First-principles data

monoclinic As2ReV (P2_1/m, No. 11) was studied in r²SCAN, where its formation energy per atom equals -0.25 eV atom⁻¹.